{"formula": "Zr4NbC5", "sg": "I4/mmm", "xc": "r2SCAN", "spin polarisation of the current, negative for the minority spin [%]": 0.00, "lowest plasma frequency of any direction [eV]": 4.17, "highest plasma frequency of any direction [eV]": 4.50, "resistivity times mean free path [10⁻¹⁶ Ω m²]": 18.0, "resistivity times mean free path, along the best axis [10⁻¹⁶ Ω m²]": 16.8, "resistivity times mean free path, along the worst axis [10⁻¹⁶ Ω m²]": 18.7}
{"formula": "rhombohedral BeCu4Lu", "sg": "R3m", "xc": "r2SCAN", "energy of formation [eV per atom]": -0.20}
{"formula": "orthorhombic Cu3K2S5U", "sg": "Cmcm", "xc": "r2SCAN+rVV10", "contrast of the reflectance between polarisations at 633 nm [points]": 14}
{"formula": "rhombohedral Ge3SnTe4 (0001) surface", "sg": "R3m", "xc": "r2SCAN+rVV10", "surface energy [J/m²]": 0.42}
{"formula": "La2Cu15Al2", "sg": "R-3m", "xc": "r2SCAN", "net moment [μB per atom]": 0.00}
{"formula": "SrNd2O4", "sg": "Fd-3m", "xc": "full matrix elements in PBEsol, on HSE06's bands", "electron mobility from full matrix elements [cm²/(V s)]": 80}
{"formula": "orthorhombic PrSmTe3", "sg": "Pnma", "xc": "r2SCAN", "bulk modulus [GPa]": 54}
{"formula": "orthorhombic Mg3MoN4 (110) surface", "sg": "Pmn2_1", "xc": "r2SCAN+rVV10", "surface energy [J/m²]": 1.44}